DFT results

low-density amorphous InGaZnO4 (4.75 g/cm³), O atom (bonded to 2 In and 1 Ga; to 3 In and 1 Ga without the defect; 3.24 Å from the defect) at an O vacancy holding one H (charge -1; as H on metal; the missing O was bonded to 2 In, 1 Ga and 1 Zn; nearest metals Zn at 2.1 Å, Ga at 2.2 Å, In at 2.6 Å, Ga at 3.2 Å and In at 3.2 Å)
functional: LAK on r²SCAN geometries
remark: such values missed their lab check; a learned potential made the glass; it may ionize in a larger cell; metals trap two of the electrons, and in HSE06 such forms are almost never as stable as charge +1; includes a lasting rearrangement of the glass
C_Q(¹⁷O): 2.03 MHz